KLiTeBr4Cl2 [C2] by MGGAC -> effective mass of electrons 1.20 m₀
Au3NbS3Se [R3m] by HSE06 -> effective mass of electrons 0.29 m₀